First-principles data

crystal	space group	system	theory	density of states within about 0.4 eV of the Fermi energy [states/eV per atom]
BaSrCo4P8	P4/mmm	+3% biaxial strain in the (001) plane	TM	0.543